Formula & Space group & System & Theory & Remark & Result \\
\hline
alpha-quartz SiO$_2$ & P3$_2$21 & defect pair of a substitutional zirconium impurity at the silicon site and a substitutional boron impurity at the silicon site & r2SCAN meta-GGA & the host may rearrange around B_Si–Zr_Si(+1) & (+/0) charge transition level above the VBM -0.15 eV \\
monoclinic BaTi$_2$O$_5$ & C2 & neutral oxygen-site vacancy, 4c position, (x, y, z) = (0.04, 0.02, 0.71), oxygen-rich environment & r2SCAN meta-GGA & - & formation energy 4.56 eV \\